{"formula": "Ga₆PAs₅", "sg": "P3m1", "xc": "GFN1-xTB (tight binding)", "volume per atom [Å³ per atom]": 24}
{"formula": "Ta₂YCs₂O₈", "sg": "P4/mmm", "xc": "SevenNet-0 (machine-learned potential)", "bulk modulus [GPa]": 56}
{"formula": "GaTe", "case": "sheet", "xc": "DFT-PBEsol", "calculated direct band gap [eV]": 1.323}
{"formula": "Co₂Fe₁₅Dy₂C", "sg": "C2/m", "xc": "DFT-PBE", "unit-cell edge length a [Å]": 9.598, "unit-cell parameter b [Å]": 8.527, "lattice parameter c [Å]": 6.379, "β (conventional cell) [°]": 99.30}